DFT results

With ωB97M-V/SMD//B3LYP-D4 with no outer waters, we obtain for the [CeF5(OH)]²⁻ anion in water (octahedral, S = 0) a lowest Wiberg bond order from Ce to F of 0.73, a highest Wiberg bond order from Ce to F of 0.75 and a Wiberg bond order from Ce to hydroxide of 0.90.
With PBEsol on HSE06 geometries, we obtain for an Ag_Si center in β-Si3N4 (charge +1, spin 2, about Cs symmetry, nucleus: Si with 4 N at 1.71 to 1.74 Å, 4.14 Å from the atom with the most spin, mean of 2 alike) (remark: the ground state is unsure; the isotropic part lacks core polarization) an isotropic ²⁹Si hyperfine coupling a of 3.05 MHz and an axial ²⁹Si hyperfine coupling b (A∥ = a + 2b) of -0.27 MHz.
With RPBE//rev-vdW-DF2, we obtain for the reaction Ru(dmbd)(CO)3* + O* → Ru(CH3C(CH2)C(CH2)CH2)(CO)3* + OH* on Ru(10-15) precovered with 5.9 O per nm² (1.69 nm² cell, dmbd: 2,3-dimethylbutadiene) (remark: the search may have missed a lower arrangement of the layer; the clean surface was searched harder than the layer; it binds differently on the clean surface; the clean surface's cell may differ in width) an energy of the transition state less that on the clean surface, both relative to the gas of 2.28 eV.
Calculations on the F_i–Ga_In pair in cubic In2O3 (charge 0, spin 1/2, on the In site with 6 O at a mean 2.18 Å, about C1 symmetry, nucleus: O with 1 Ga at 2.12 Å and 3 In at 2.16 to 2.21 Å, 2.49 Å from the atom with the most spin) with HSE06 yield a principal ¹⁷O hyperfine value (smallest in size) of -6.61 MHz, a principal ¹⁷O hyperfine value (middle in size) of -6.70 MHz, a principal ¹⁷O hyperfine value (largest in size) of -58.9 MHz and a core-polarization part of the isotropic ¹⁷O hyperfine coupling of 14.8 MHz.
Calculations on (Sr, Nb)-codoped t-ZrO2 (P42/nmc) with dopants on 6.25% and 12.5% of cation sites, respectively (zero stress, one Zr26Nb4Sr2O64 special quasirandom structure (SQS)) with LDA (remark: the same calculation in r2SCAN+rVV10 missed its lab check; linear only in small fields) yield a mean static permittivity (at fixed strain) of 45.8, a lowest principal static permittivity (at fixed strain) of 23.7, a middle principal static permittivity (at fixed strain) of 54.4 and a highest principal static permittivity (at fixed strain) of 59.2.
Calculations on N on O's site in amorphous Ga-Zn oxide (Ga:Zn = 1:2) (Fermi level at the conduction band minimum, against ½N2 and ½O2) with HSE06 (remark: a learned potential made the glass; not checked against measurements, and a related check on crystals missed; a single hole may be bound too weakly) yield a standard deviation over sites of the formation energy (charge 0) of 0.21 eV.
With HSE06-D3(BJ)//r2SCAN+rVV10, we obtain for the reaction O-Si(SiCl3)Cl2* + H2 → O-SiH(SiCl3)Cl* + HCl (co-reactant's ligand exchange; following O-H* + Si2Cl6 → O-Si(SiCl3)Cl2* + HCl; the grafted Si is bonded to one O of the surface; SiCl3 = trichlorosilyl) on (101) surface of α-cristobalite SiO2 with 4.9 Q³ silanols per nm² (periodic cell with a 1.63 nm² cross section) (remark: r2SCAN+rVV10 missed its lab check on barriers) an activation barrier (from the adsorbed state) of 1.99 eV, a transition-state energy (relative to the separated reactants) of 1.90 eV, a reverse barrier (from the adsorbed products) of 1.24 eV and an overall barrier (largest rise from any state to a later one, desorption included) of 1.99 eV.
With BEEF-vdW on rev-vdW-DF2 geometries, we obtain for an ordered monolayer of the thiol C11H24OS (R-SH → RS* + H*, R = 11-hydroxyundecyl, H* on a surface anion) on bare (10-10) surface of AlN (coverage 3.24 molecules nm⁻², 1 per surface cell) (remark: not checked against measurements) a reaction energy per molecule (from the uncoated surface and the gas, negative if favourable) of -3.56 eV.
Calculations on a Zn atom (bonded to 4 O; 3.36 Å from the defect) at an O vacancy with one H 3.4 Å away (charge +1; as H on metal; the missing O was bonded to 2 Ga and 1 Zn; the metals nearest to the vacant site are Ga at 1.7 Å, Ga at 2.0 Å, Zn at 2.1 Å, Ga at 3.3 Å and Zn at 3.4 Å) in amorphous Ga-Zn-O with Ga:Zn = 2:1 with HSE06 on r2SCAN geometries (remark: such values missed their lab check; a learned potential made the glass) yield a quadrupole coupling C_Q of ⁶⁷Zn of -27.8 MHz.
With HSE06-D3//r2SCAN+rVV10, we obtain for SiMe3(NMe2) adsorbed on bare diamond(100), with symmetric dimers (2×1) (undissociated, 0.99 molecules/nm²) (remark: the same calculation in r2SCAN+rVV10 missed its lab check; at best metastable, as a reacted form is lower in r2SCAN+rVV10) an adsorption energy (negative if bound) of -0.56 eV.
With LAK on r2SCAN+rVV10 geometries, we obtain for Os-substituted 2H-WSe2 (P63/mmc, 4.17% of W replaced, N_Os = 6.7×10²⁰ cm⁻³) (layered bulk, q = 0 dopants in a periodic supercell, cell fixed at the host r2SCAN+rVV10 lattice, dopant site mm2, spin-orbit coupling not included) (remark: not checked against measurements; other states lie between the host-like edges) a calculated change in the band gap on doping (between the host-like band edges) of 0.033 eV.
Calculations on bcc Mo Σ5 (310)[001] symmetrical tilt grain boundary with Pb impurity (one impurity atom per 0.78 nm²) with r2SCAN (remark: this method missed its lab check) yield a segregation energy from a substitutional site in bulk Mo (negative if bound) (most stable site) of -1.07 eV.
Calculations on a C atom (bonded to H and 2 C, and to W of the surface; C-C 1.45 to 1.46 Å, C-surface W 2.19 Å; one of 2 alike) of intact adsorbed pyridine on pristine W(110) (at a coverage of 0.88/nm²) with RPBE ΔSCF on r2SCAN+rVV10 geometries (remark: not checked against measurements) yield a core-level C 1s binding-energy shift (relative to C bonded to H and 2 C in gaseous pyridine, the lower in binding energy of 2 such, after adding the adsorbate-free surface's work function) of -1.95 eV.
With HISS, we obtain for interstitial H in cubic Y2O3 [Ia-3] (net spin 0 μB at charge +1 and 1 μB at charge 0) (remark: one charge is never the lowest (negative U)) a mass-weighted displacement ΔQ between the charge states (+1/0) of 2.88 amu^½ Å and a largest displacement of an atom between the charge states (+1/0) of 0.15 Å.
Calculations on the reaction H2O* → OH* + H* on Ir(211) precovered with 1.6 acac per nm² (1.82 nm² cell, acac: acetylacetonate) with optB88-vdW//rev-vdW-DF2 (remark: the same calculation in rev-vdW-DF2 missed its lab check on clean surfaces' barriers; the layer has a lower arrangement that the search missed; counts from the reactant's rearranged layer; the top may be too high, as its layer is in a higher form than the reactant's; the search may have missed a lower arrangement of the layer; any barrier to entering the layer is left out) yield an energy of the transition state relative to the gas-phase reactant of -0.04 eV.
With DD-PBE0 on HSE06 geometries, we obtain for the V_Al–Zn_Al pair in alpha-Al2O3 (charge -2, spin 1, about C1 symmetry, nucleus: Al with 6 O at 1.80 to 2.06 Å, 1.87 Å from the atom with the most spin) (remark: the isotropic part lacks core polarization) an isotropic ²⁷Al hyperfine coupling a of -9.81 MHz and an axial ²⁷Al hyperfine coupling b (A∥ = a + 2b) of 0.60 MHz.
With RPBE, we obtain for a regular Hf-O bond near the interface of HfO2 on Si(001) (1.7 Å into the amorphous HfO2 from interface 1, the upper (001) face of Si against HfO2, total charge 0, reaction: among the atoms of Hf-O + H2O, a step that breaks Si-O, Hf-O and O-H and forms Si-O, Si-O and O-H) (remark: one path at one site in one model; a more direct path may be much lower; more than one step, with one saddle converged; not checked against measurements) a forward barrier of 1.48 eV and a reverse barrier of 0.14 eV.
Calculations on a Zn atom (bonded to 4 O; 2.39 Å from the defect) at an O vacancy (charge +2; the missing O was bonded to 4 Zn; nearest metals Zn at 1.7 Å, Zn at 2.4 Å, Zn at 2.7 Å, Zn at 2.9 Å and In at 3.1 Å) in amorphous In-Zn-O with In:Zn = 1:5 with r2SCAN (remark: not checked against measurements; a learned potential made the glass; includes a lasting rearrangement of the glass; without the cell's charged background, about 0.2 eV higher per unit of positive charge; with the core hole its sign may differ) yield an initial-state Zn 1s binding-energy shift (relative to its element's mean in the defect-free film) of 0.12 eV and an initial-state Zn 1s binding-energy shift (relative to the same atom without the defect) of 0.05 eV.
With rev-vdW-DF2, we obtain for the reaction RhO(Cp)* → RhO* + (Cp)* on Rh(100) (remark: this method puts whole depositions too far uphill; a bond is so stretched that an adsorbate may be little more than its pieces) a reaction energy (each species adsorbed separately) of -0.25 eV.
With r2SCAN-D4/SMD//B3LYP-D4, we obtain for aqueous-phase scission of the germanium–silicon bond in GeH2(SiH3)-SiH3 (a molecular model for SiGe) by HF (4 more waters included explicitly, 1 mol dm⁻³ etchant, proceeds directly with no adduct) (remark: this method missed its lab check; ωB97M-V's barriers for Ge and SiGe are far above those from measured etch rates) a Gibbs energy barrier at 25 °C (largest rise from the reactants or any minimum reached first) of 164.9 kJ/mol and a log10 of the Eyring rate per bond in s⁻¹ (25 °C, 1 mol/L of etchant) of -16.1.
With r2SCAN+rVV10 on rescaled r2SCAN geometries, we obtain for one Cl atom captured by the Si monovacancy in orthorhombic Ni2Si [Pnma, No. 62] (Cl coordinated by 9 Ni, vacancy formation energy included, Cl from HCl releasing H2, removed Si referenced to elemental Si) (remark: not checked against measurements) a solution energy (without zero-point energy) of 4.61 eV and a solution energy (with zero-point energy from r2SCAN) of 4.60 eV.
Calculations on the recoil ejection of Ge from the surface of Si0.5Ge0.5(100)-(2×1), with one H on each dimer atom (kick along the outward normal to the Ge atom, which has 3 Ge-Ge and 1 Ge-Si bonds to the surface and lies 2.66 Å below the highest atom, 1.22 nm² cell at 0 K, one trajectory after a recoil of 11.21 eV) with r2SCAN molecular dynamics yield a magnetic moment within the Ge's atomic spheres (at 87.49 fs) of 0.00 μB, a magnetic moment within the Ge's atomic spheres (at 102.89 fs) of 0.00 μB, a magnetic moment within the Ge's atomic spheres (at 124.89 fs) of 0.53 μB, a magnetic moment within the Ge's atomic spheres (at 149.09 fs) of 0.60 μB, a magnetic moment within the Ge's atomic spheres (at 177.69 fs) of 0.68 μB and a magnetic moment within the Ge's atomic spheres (at 217.29 fs) of 0.74 μB.
Calculations on a free-standing (101) slab of tetragonal (P42/nmc) ZrO2 with 6 cation layers (indexed on a 3.6 × 3.6 × 5.2 Å cell, with 2 H2O taken up on each face, doped with 2 Y for Zr and 1 O vacancy per 45 Å² cell, dopants in the outermost cation layer) with r2SCAN on r2SCAN+rVV10 geometries (remark: the same calculation in r2SCAN+rVV10 missed its lab check) yield a segregation energy from the film's middle (negative if favorable) of -0.615 eV per Y.
With r2SCAN, we obtain for cleavage through a sheet of La on Cu sites in the (100) plane of Cu [Fm-3m] (3.92 La per nm² or 1 per 4 primitive cells of the plane, neutral cell, cut between atomic planes 1.79 Å apart) a rigid separation energy (rigidly separated, far apart) of 2.575 J/m².